* HgCdTeSe (space group R3m): HSE06+D3 calculated energy band gap 0.48 eV
* chalcopyrite ZnSiP2 (space group I-42d): r2SCANh calculated energy band gap 2.04 eV; vs observed: band gap 2.17 eV (chalcopyrite)
* BaSb2O(BO3)2 (space group P63/m): G0W0 with spin-orbit coupling calculated energy band gap 4.57 eV
* BaCdPF (space group P4/nmm): G0W0 with spin-orbit coupling calculated energy band gap 2.09 eV
* HfFe4P2 (space group P42/mnm): DFT-r2SCAN calculated energy band gap 0.00 eV
* MgGa2SnN4 (space group I-42m): DFT-HSE06 calculated energy band gap 2.40 eV
* CaNdAl3O7 (calcium neodymium aluminum oxide) (space group Cmm2): DFT-HSE06 (remark: 4f levels left out) calculated energy band gap 5.95 eV
* BaLa2O4 (barium lanthanum oxide) (space group Pnma): DFT-HSE06 calculated energy band gap 4.57 eV
* ZnInGeAs3 (space group I-42d): DFT-r2SCAN calculated energy band gap 0.23 eV
* Sc2SiS (space group I4_1/amd): DFT-HSE06 calculated energy band gap 0.00 eV
* RaSn3O4 (radium tin oxide) (space group P-62c): DFT-HSE06 calculated energy band gap 2.60 eV
* defect chalcopyrite ZnGa2Te4: DD-RSH-CAM with spin-orbit coupling calculated energy band gap 1.79 eV; vs observed: band gap 1.35 eV (defect chalcopyrite, 298 K, structure uncertain)
* defect chalcopyrite CdAl2Te4 (space group I-4): DD-r2SCANH with spin-orbit coupling calculated energy band gap 2.65 eV
* ordered Mg0.2Hg0.4Cd0.4Te (space group R3m): DFT-HSE06 calculated energy band gap 0.79 eV
* BaSr2Ti2O7 (space group I4/mmm): DD-r2SCANH with spin-orbit coupling calculated energy band gap 3.95 eV
* Sc-Ta-Co compound Sc2TaCo3 (space group P-3m1): r2SCAN+rVV10 calculated energy band gap 0.00 eV